Formula, Space group, Theory, r2SCAN-calculated lowest optical vibrational frequency at Γ (minus sign for imaginary modes) [cm^-1], "Largest vibrational wavenumber at the Brillouin-zone centre (r2SCAN, LO shift omitted) [cm^-1]", Minimum r2SCAN phonon frequency at cell-doubling zone-boundary points (negative if imaginary) [cm^-1], "Frequency of the leading phonon instability in r²SCAN (negative, 0 if no mode is unstable) [cm^-1]", Maximum phonon wavenumber at the r2SCAN level [cm^-1], Mean phonon wavenumber at the r²SCAN level [cm^-1]
ThBiRaCsO6, "F-43m, no. 216", "r²SCAN, harmonic", 68, 661, 51, 0, 671, 244